InGaZnO$_4$ in the amorphous state, O atom (bonded to 2 Ga and 2 Zn; to 1 In, 2 Ga and 2 Zn without the defect; 2.69 Å from the defect) at an O vacancy holding one H (charge -1; as H on metal; the missing O was bonded to 1 In and 3 Ga; nearest metals Ga at 2.0 Å, Ga at 2.2 Å, Ga at 2.5 Å, In at 2.5 Å and In at 2.9 Å)
functional: DFT (r2SCAN)
remark: such values missed their lab check; a learned potential made the glass; metals trap two of the electrons, and in HSE06 such forms are almost never as stable as charge +1
quadrupole coupling C_Q of ¹⁷O: -2.27 MHz
field-gradient asymmetry η: 0.32

amorphous Ga-Zn oxide (Ga:Zn = 1:1), O atom (bonded to 2 Ga and 2 Zn; 2.54 Å from the defect) at interstitial H (charge -1; as H on metal; nearest metals Zn at 1.7 Å, Zn at 1.9 Å, Ga at 2.4 Å, Ga at 3.2 Å and Zn at 3.3 Å)
functional: DFT (r2SCAN)
remark: such values missed their lab check; a learned potential made the glass; usually not the lowest form at this charge
quadrupole coupling C_Q of ¹⁷O: 2.68 MHz
field-gradient asymmetry η: 0.85